Calculated properties

HSE06 gives Co3Si (Pm-3m) (+1.5% biaxial strain in the (111) plane, other dimensions held) (remark: without LO-TO splitting) a highest zone-center phonon of 298 cm-1.
r2SCAN+D3(BJ) gives ordered Mg0.5Hg0.5S (R-3m) (+1% biaxial strain in the (0001) plane) (remark: without LO-TO splitting) a highest zone-center phonon of 394 cm-1.
r2SCAN+rVV10 gives InGeO3 (P-31m) a hole mass (harmonic mean over directions) of 0.842 m_e.
HSE06 predicts that Si5C (P3m1) (at 2 GPa) has a calculated band gap of 0.00 eV.
r2SCAN gives TiCoZn (Cmcm) a volume of 13.2 Å³/atom.
rVV10 predicts that HfSn2Se6 (R-3) (remark: without LO-TO splitting) has a highest zone-center phonon of 210 cm-1.
HSE06+D3(BJ) predicts that ordered InSe2.5S0.5 (P1) has a volume of 26.5 Å³/atom.
N12 gives CdSnPAs (I2_12_12_1) (-2% biaxial strain in the (100) plane) an energy relative to the unstrained cell of 5.812 meV/atom and a mean in-plane stress, positive in tension of -1.704 GPa.
EAM (force field) gives WCo3Al2 (P4/mmm) (+0.75% biaxial strain in the (001) plane) (remark: doubtful: it relaxed to a cell whose proportions differ from the given one's by over 8%) a lowest optical phonon at the zone centre (negative if imaginary) of 88.00 cm⁻¹.
r2SCAN predicts that LaRh2B2P (I4/mmm) has a lowest optical phonon at the zone centre (negative if imaginary) of -80.56 cm⁻¹.
r2SCAN gives Ti2CuAl (Amm2) a volume of 15.5 Å³/atom.
HSE06+D3(BJ) predicts that Al4Se3S3 (Cm) (+1% uniaxial strain along [001], other dimensions held) has a lowest optical phonon at the zone centre (negative if imaginary) of 55.12 cm⁻¹.